DFT results

cubic La2O3 (Ia-3, no. 206), substitutional Br on the O site
functional: r²SCAN
nearest-neighbour Br–La distance, charge state +1: 2.81 angstrom
Br displacement from the ideal lattice site, charge state +1: 0.62 angstrom